HSE06 predicts that a Ge dangling bond (backed by two Si and one Ge) near the interface of SiO2 on relaxed Si0.75Ge0.25(001) (0.9 Å into the Si0.75Ge0.25 from interface 1, total charge 0, reaction: Ge-H → bare Ge + H in a nearby bond) (remark: one path at one site in one model; the products have a lower arrangement; this method missed its lab check) has a reaction energy of 1.93 eV.

HSE06 on r2SCAN geometries predicts that a Ga atom (bonded to 4 O; 2.62 Å from the defect) at interstitial H (charge +1; as a hydroxyl; nearest metals Ga at 2.4 Å, Zn at 2.4 Å, Ga at 2.6 Å, Ga at 3.1 Å and Ga at 3.3 Å) in a-GaZnO (Ga:Zn = 2:1) (remark: such values missed their lab check; a learned potential made the glass) has a NQCC C_Q for Ga-71 of -13.5 MHz.

HSE06 predicts that a-InGaZnO (In:Ga:Zn = 1:1:2) with one O atom replaced by F (oxygen position formerly bound to one zinc (1.97 Å) and three indium atoms (2.12, 2.17, 2.30 Å)) (remark: a learned potential made the glass; not checked against measurements; one site in one model) has a Fermi level, counted upwards from the conduction band minimum, at which the ion takes two electrons and parts into a neutral O vacancy and a distant ion (charge +1) of 0.21 eV.

RPBE on r2SCAN+rVV10 geometries predicts that the TiN/o-Hf₀.₅Zr₀.₅O₂/TiN stack in short circuit ((001)-oriented Pca2_1 film, Ti-terminated (111) electrodes) (8 cation planes thick, ordered alloy, rock-salt TiN strained to fit the film, abrupt single-domain model, polarization counted from cubic fluorite, with La in place of all the outermost cations and 1/2 O removed for each outermost cation at its top interface) (remark: not checked against measurements; sensitive to spin; such voltages were far off in lab checks, mostly with the wrong sign) has a built-in potential Vbi (n-type Schottky barrier at the top electrode minus that at the bottom, at D = 0) of 0.85 V.

rev-vdW-DF2 predicts that the band of the skeletal bend at N bonded to two C and two Ru (mixed with the Ru-C stretch of CH2 bonded to N and Ru; one mode per cell) at the reacting site after the step NMe2* → MeN=CH2* + H* (earlier: NMe2 is adsorbed alone) on bare Ru(0001) (1.0 nm² cell) (remark: not checked against measurements; the product may have lower forms) has an infrared intensity per cell for polarization perpendicular to the surface of 0.0 km/mol.

r2SCAN on r2SCAN+rVV10 geometries predicts that a C atom (bonded to 3 H and O) of intact adsorbed MeOH on pristine α-Al₂O₃(11̄02) (0.82 nm⁻² coverage) has a Q_Bader of C (ground state) of 0.50 e, a Bader charge of C with the core hole (hole charge included) of -0.59 e and an increase in the adsorbate's Bader electron population with the core hole (an overestimate of the charge transfer) of 0.13.

G0W0@ωB97X-D3(BJ)//ωB97X-D3(BJ) gives gaseous GaMe2(OiPr) (name: isopropoxodimethylgallium) (remark: not checked against measurements) a vertical ionization energy from occupied level 8 (counted from the HOMO, degenerate levels as one) of 13.8 eV, a vertical ionization energy from occupied level 9 (counted from the HOMO, degenerate levels as one) of 14.1 eV, a vertical ionization energy from occupied level 10 (counted from the HOMO, degenerate levels as one) of 14.7 eV, a vertical ionization energy from occupied level 11 (counted from the HOMO, degenerate levels as one) of 15.2 eV, a vertical ionization energy from occupied level 12 (counted from the HOMO, degenerate levels as one) of 16.3 eV and a vertical ionization energy from occupied level 13 (counted from the HOMO, degenerate levels as one) of 18.9 eV.

optB88-vdW on rev-vdW-DF2 geometries gives an ordered monolayer of the amine C12H27N (R-NH2 → RNH2*, R = dodecyl) on clean rutile TiO₂ (110) surface (grafting density 5.23 molecules/nm², 2 per simulation cell) (remark: not checked against measurements; sensitive to the slab's thickness; not every molecule is bonded to the surface) a reaction energy per molecule relative to the uncoated surface and gas-phase molecules (negative = favorable) of -2.39 eV.

HSE06 gives Sb at the Hf position in zircon-type HfSiO₄ (total magnetization (μB): 1 for q = -2, 0 for q = -3) (remark: one charge is never the lowest (negative U)) a (2−/3−) charge transition level above the VBM of 6.45 eV and a (2−/3−) charge transition level below the CBM of 0.79 eV.

transition-state theory with Eckart tunneling on ωB97M-V//ωB97X-D3(BJ) predicts that the gas-phase protolysis WOClI3 + HI → WOI4 + HCl (remark: this method missed its lab check on rates) has a high-pressure-limit log₁₀(reaction efficiency per collision) at 100 °C of -11.8, a high-pressure-limit log₁₀(reaction efficiency per collision) at 200 °C of -10.3, a high-pressure-limit log₁₀(reaction efficiency per collision) at 300 °C of -9.3 and a high-pressure-limit log₁₀(reaction efficiency per collision) at 400 °C of -8.6.

DD-r2SCAN gives an As–Sc defect pair (As(Si)–Sc(Si)) in 4H-SiC (hk configuration on Si sites, total magnetic moment 1 μ_B for q = +1 and 0 μ_B for q = 0) (remark: such values missed their lab check) an emission linewidth at 0 K for electron capture by the +1 charge state of 0.41 eV.

PBEsol gives Pd_2/m-HfO₂(1̄11) with 2.3 terminal OH/nm² and 2.3 bridging OH/nm² (most stable structure located, not reacted with the substrate) (remark: the same calculation in r2SCAN+rVV10 missed its lab check) an Eb/n relative to isolated adatoms (positive = attractive) of -0.19 eV, an E_(N−1) + E1 − EN (adsorbed clusters and isolated adatom) of -0.39 eV, a formation energy per metal atom (reference: bulk metal) of 1.96 eV and an average binding energy per atom of the supported cluster, free-atom reference (positive = bound) of 2.49 eV.

PBEsol on HSE06 geometries gives Mn on Si's site in Si2N2O (Cmc21) (charge 0, spin 3/2, about C1 symmetry, nucleus: Mn with 1 O at 1.77 Å and 3 N at 1.81 to 1.84 Å, part of the defect and with the most spin) a N↑ − N↓ in the atom's Voronoi cell of 2.557 electrons.

transition-state theory with Eckart tunneling on ωB97M-V//ωB97X-D3(BJ) predicts that the gas-phase formation of PtH(CH₂CHCH₂) and CH₂CHCH₂SiH₂SiH₃ from Pt(CH₂CHCH₂)₂ and Si₂H₆ via ligand exchange (remark: not checked against measurements; a lower saddle may exist) has a log10 of the bimolecular rate constant in cm³/(molecule·s) at 100 °C (high-pressure limit) of -22.1, a log10 of the bimolecular rate constant in cm³/(molecule·s) at 200 °C (high-pressure limit) of -20.3, a log10 of the bimolecular rate constant in cm³/(molecule·s) at 300 °C (high-pressure limit) of -19.2 and a log10 of the bimolecular rate constant in cm³/(molecule·s) at 400 °C (high-pressure limit) of -18.5.

transition-state theory on RPBE with r2SCAN+rVV10's prefactor predicts that a Ge adatom on Al(110) (remark: the same calculation in r2SCAN+rVV10 missed its lab check on barriers) has a jump rate per path along the easiest diffusion direction at 25 °C of 18 s⁻¹, a jump rate per path along the easiest diffusion direction at 100 °C of 3000 s⁻¹, a jump rate per path along the easiest diffusion direction at 250 °C of 1.1e+06 s⁻¹ and a jump rate per path along the easiest diffusion direction at 400 °C of 2.8e+07 s⁻¹.

PBEsol gives a foreign Bi atom on the (110) crystal face of Mo (Im3̄m) (unreconstructed vicinal (5 4 1̄) surface, steps along [11̄1], terrace width 11.5 Å, one Bi per 8.1 Å of step length, relative to Bi substituting for a surface-layer Mo atom at the terrace center) (remark: not checked against measurements) a relative energy of the solute on a step-edge Mo lattice site of -0.56 eV, an E_site (solute adatom attached to the step, μ_Mo = E_bulk per atom) of -0.57 eV and an energy of the terrace adatom site, with the extra Mo atom at its bulk chemical potential of 0.04 eV.

ωB97M-V//ωB97X-D3(BJ) gives an intermediate of the gas-phase ligand exchange Ni(CH2CHCH2)Cp + Al(N(CH3)2)3 → Ni(N(CH3)2)Cp + Al(CH2CHCH2)(N(CH3)2)2 (2S+1 = 1, both reactant-side and product-side bonds present) (remark: not checked against measurements) a H(298 K) − ΣH(free reactants, 298 K) of -62.3 kJ/mol.

PBEsol predicts that Hf diffusing interstitially in BN (F4̄3m) (path: the lowest for long-range travel, charge +4) (remark: not checked against measurements) has an activation energy for migration of 3.99 eV, an activation volume for migration (positive when the barrier increases with pressure) of 3.2 Å3, a strain derivative of the migration barrier for biaxial strain in the (001) plane (tensile positive), minimum over orientations of -225 meV/%, a rate of change of the diffusion barrier with equibiaxial tensile strain in the (001) plane, highest value over orientations of -49 meV/%, a minimum strain derivative of the migration barrier over orientations, uniaxial stress along [110] (tensile strain positive) of -275 meV/% and a largest (most positive) strain coefficient of the migration energy among orientations, under uniaxial tension along [110] of 92 meV/%.

PW6B95-D3(BJ)//ωB97X-D3(BJ) predicts that the protonolysis reaction Hf(OH)₃I(g) + H₂O(g) → Hf(OH)₄(g) + HI(g) (remark: the same calculation in ωB97M-V missed its lab check on activation energies; the saddle lies below the separated products) has a singlet TS enthalpy relative to isolated reactants (T = 298 K) of 21.4 kJ/mol.

r2SCAN+rVV10 gives the reaction O-Ta(NMe2)4* + H2S → O-Ta(NMe2)3(SH)* + HNMe2 (co-reactant's ligand exchange; following O-H* + Ta(NMe2)5 → O-Ta(NMe2)4* + HNMe2; the grafted Ta is bonded to one O of the surface) on hydroxylated α-cristobalite SiO₂(101) (single silanols, 4.9 OH/nm²) (slab area 1.63 nm² per cell) (remark: not checked against measurements) a reactant Ead (negative for exothermic adsorption) of -0.42 eV, a final-state energy with the by-product desorbed, referenced to the isolated reactants of -0.46 eV, a final-state energy with the by-product desorbed, referenced to the isolated reactants (best site found) of -0.52 eV, a reaction energy ΔE from non-interacting reactants to adsorbed products, desorption not included of -1.30 eV and a ΔE_des (gaseous product) of 0.84 eV.

LC-ωPBE-D3(BJ)/SMD//B3LYP-D4 with no outer waters and a literature proton hydration energy gives the aqueous equilibrium [Ca(C3H2O4)(H2O)7] ⇌ [Ca(C3H2O4)(OH)(H2O)5]⁻ + H2O + H⁺ (ligand, in any protonation state: malonate) (remark: the same calculation in ωB97M-V/SMD missed its lab check; the method's mean absolute error on like measurements is 4.1 log units) a pKa value at 25 °C of 17.6.

DD-r2SCAN gives a N–Nb defect pair (N(O)–Nb(Zr)) in monoclinic ZrO₂ (P2₁/c) (most stable configuration of each charge state) (remark: the supercell may bias an open shell's anisotropy; not checked against measurements) a min eig(Pij), elastic dipole tensor, q = -1, EF − E_VBM = 0 (positive for expansion) of -1.8 eV, a middle eigenvalue of the elastic dipole tensor, charge state -1, EF at the valence band maximum (positive for lattice expansion) of 0.1 eV and a highest principal component of the elastic dipole tensor, P_max (charge state -1, Fermi level at the valence band maximum, positive for expansion of the host) of 3.7 eV.

RPBE//r2SCAN+rVV10 gives the reaction O(g) → O(surface) on O-covered ZrN(100) at a coverage of 14.3 O atoms/nm², starting from the clean surface (0.84 nm^2 surface supercell) (remark: not checked against measurements; a rebuilt layer, which a real surface needn't reach; the slab may be too thin) an average reaction energy from zero to this coverage of -6.13 eV.

HSE06-D3(BJ) on r2SCAN+rVV10 geometries predicts that one Br atom on free-standing graphene with a divacancy whose 4 rim atoms are replaced by O (remark: r2SCAN+rVV10 missed the one such barrier measured; bonds of the sheet break open; partly strain, at r2SCAN+rVV10's lattice constant) has an E(TS) − E(sheet) − E(free atom) for passage through the sheet of 2.04 eV, an energy of the penetration transition state referenced to ½ Br₂ of 3.19 eV and an energy at the highest point of the path through the sheet, relative to an adatom on the pristine sheet of 2.62 eV.

r2SCAN predicts that Be at the Ga position in cubic GaSb (charge -1, Td symmetry, local vibrational mode: the only one, 3-fold degenerate) has a harmonic wavenumber ν̃ of 435 cm-1 and a harmonic frequency calculated in the 64-atom host supercell with one k-point of 422 cm-1.

LAK on r2SCAN geometries gives GaAlAs2 (P-4m2) with Mg on 12.5% of the Ga sites (1.4×10²¹ cm⁻³) (ordered alloy, periodic array of neutral dopants, at the undoped r2SCAN lattice, no spin-orbit coupling) (remark: not checked against measurements) a rigid-band Fermi energy measured downward from the valence band edge of the dopant-free host at matched hole density of 0.285 eV and a DOS(EF) of the pristine host under equivalent rigid-band hole doping of 7.7e+21 per eV per cm³.

transition-state theory with Eckart tunneling on PBE0-D3(BJ)//ωB97X-D3(BJ) predicts that the gas-phase protolysis Ta(CH3O)5 + HCl → Ta(CH3O)4Cl + CH3OH (remark: the same calculation in ωB97M-V missed its lab check on rates; overstated, as the saddle lies below the reactants) has a log10 of the bimolecular rate constant in cm³/(molecule·s) at 100 °C (high-pressure limit) of -9.7, a log10 of the bimolecular rate constant in cm³/(molecule·s) at 200 °C (high-pressure limit) of -10.3, a log10 of the bimolecular rate constant in cm³/(molecule·s) at 300 °C (high-pressure limit) of -10.9 and a log10 of the bimolecular rate constant in cm³/(molecule·s) at 400 °C (high-pressure limit) of -11.3.

r2SCAN ΔSCF predicts that an Al–vacancy defect pair (Al(Mg)–V(Mg)) in periclase (MgO) (charge -1, atom: O with 1 Al at 1.90 Å and 4 Mg at 2.00 to 2.20 Å, 1.9 Å from the defect) (remark: such values missed their lab check) has an O 1s core-level shift relative to the perfect crystal of -0.56 eV, an initial-state O 1s binding-energy shift with respect to the pristine crystal of -0.62 eV and a core-hole screening component of the oxygen 1s XPS chemical shift vs. the defect-free crystal of 0.06 eV.

rev-vdW-DF2//r2SCAN+rVV10 gives the reaction GeH3SiH3(g) + H* → SiH3* + GeH4(g) (exchange with a surface group; the molecule's Si atom gives one of its own H atoms to the leaving group, and takes the surface's) at a surface Si atom on (2×1) phase of H-capped Si(001) (slab area 2.36 nm² per cell) (remark: not checked against measurements) a reactant Ead (negative for exothermic adsorption) of -0.38 eV, a final-state energy with the by-product desorbed, referenced to the isolated reactants of -0.20 eV, a reaction energy ΔE from non-interacting reactants to adsorbed products, desorption not included of -0.34 eV and a ΔE_des (gaseous product) of 0.14 eV.

BEEF-vdW on rev-vdW-DF2 geometries gives an ordered monolayer of the carboxylic acid C7H5F9O2 (R-COOH → RCOO* + ½ H2, R = 1H,1H,2H,2H-perfluorohexyl) on bare (110) surface of NiAl (grafting density 3.46 molecules/nm², 2 per simulation cell) (remark: this kind of calculation missed its lab check; such changes were mostly too negative) a work function shift ΔΦ on coating of -0.08 eV.

r2SCAN predicts that an O atom (bonded to 3 Zn; 1.52 Å from the defect) at interstitial H (charge +1; as a hydroxyl; nearest metals Zn at 2.3 Å, Zn at 2.4 Å, Zn at 2.6 Å, Zn at 2.6 Å and Zn at 2.6 Å) in a-InZnO (In:Zn = 1:2) (remark: such values missed their lab check; a learned potential made the glass) has a C_Q (e²qQ/h) of ¹⁷O of 3.01 MHz and an EFG asymmetry parameter η of 0.32.

transition-state theory on RPBE//r2SCAN+rVV10 predicts that the reaction C2H2(g) → C2H2* (addition to dangling bonds; one C atom bonds to each site) at two top atoms that face each other across a trough (bare C and bare C) on otherwise hydrogen-terminated diamond(110) (periodic surface cell, 1.07 nm²) (remark: r2SCAN+rVV10 missed its lab check on barriers) has a log10 of the reaction rate per free site in s⁻¹ from the gas at 1 Torr and 700 °C of -1.2, a log10 of the reaction rate per free site in s⁻¹ from the gas at 1 Torr and 900 °C of -0.4 and a log10 of the reaction rate per free site in s⁻¹ from the gas at 1 Torr and 1100 °C of 0.3.